Calculated properties

Within RPBE, O vacancy close to the Si(001)/SiO<sub>2</sub> interface (0.1 Å into the Si from interface 1, total charge 0, reaction: Si-Si + HCl → Si-Cl + H-Si) (remark: one path at one site in one model; not checked against measurements) is found to have an energy of the reaction-path starting point relative to the neutral site and HCl at infinite separation of 0.46 eV, an energy of the transition state with respect to the neutral site plus free HCl of 1.63 eV and a final-state energy, E<sub>FS</sub>, with the bare neutral site and HCl in the gas phase as the energy zero of 1.10 eV.